First-principles data

Calculations on the recoil ejection of TiO from the surface of initially bare TiN(100), then modified (N replaced by O: 2.8 per nm²) (kick along the outward normal to the group TiO as a whole with ligands that it shared with its neighbours, which has 3 Ti-N, 1 Ti-O and 4 O-Ti bonds to the surface and whose Ti lies 0.22 Å below the highest atom, 0.71 nm² cell at 0 K, one trajectory after a recoil of 11.07 eV) with r2SCAN molecular dynamics yield a largest slab-atom displacement at the moment the ejected TiO comes clear of 0.23 Å.